Within ωB97M-V//ωB97X-D3(BJ), the gas-phase ion-pair formation e⁻ + Ti(OMe)3(OSiMe3) → Ti(OMe)2(OSiMe3)⁺ + OCH3⁻ + e⁻ (remark: not checked against measurements) is found to have a thermodynamic threshold energy at 0 K of 9.13 eV.
Within B2GP-PLYP-D3(BJ)//ωB97X-D3(BJ), the gas-phase dissociative electron attachment e⁻ + SbH2(NEt2) → SbH2⁻ + NEt2 (remark: not checked against measurements) is found to have a thermodynamic threshold energy at 0 K of 0.77 eV.
the gas-phase dissociative ionization e⁻ + Cr(CO)4(OH2) → Cr(CO)3(OH2) + CO⁺ + 2 e⁻ was studied in ωB97M-V//ωB97X-D3(BJ) (remark: not checked against measurements), where its thermodynamic threshold energy at 0 K equals 15.61 eV.
the gas-phase dissociative ionization e⁻ + MgCp(SiH3) → MgCp⁺ + SiH3 + 2 e⁻ was studied in CCSD(T)//ωB97X-D3(BJ) (remark: not checked against measurements), where its thermodynamic threshold energy at 0 K equals 9.22 eV.
Within CCSD(T)//ωB97X-D3(BJ), the gas-phase dissociative ionization e⁻ + SeH(OSiMe3) → Se(OSiMe3) + H⁺ + 2 e⁻ (remark: not checked against measurements) is found to have a thermodynamic threshold energy at 0 K of 16.58 eV.
the gas-phase dissociative ionization e⁻ + Co(CO)(NO)(NMe3) → Co(CO)(NMe3) + NO⁺ + 2 e⁻ was studied in B2GP-PLYP-D3(BJ)//ωB97X-D3(BJ) (remark: not checked against measurements; spin-contaminated; an electronic state is unsure), where its thermodynamic threshold energy at 0 K equals 10.86 eV.
the gas-phase dissociative electron attachment e⁻ + WCl5(OtBu) → WCl4(OtBu) + Cl⁻ was studied in ωB97M-V//ωB97X-D3(BJ) (remark: not checked against measurements; far from the other functionals), where its thermodynamic threshold energy at 0 K equals -1.54 eV.
electron-impact dissociative ionization of gaseous TiCl3(Me-amd) to neutral TiCl3 and a rearranged Me-amd⁺ cation, with 2 electrons leaving (Me-amd: N,N'-dimethylacetamidinato) was studied in r2SCAN-D4//ωB97X-D3(BJ) (remark: not checked against measurements), where its thermodynamic threshold energy at 0 K equals 11.89 eV.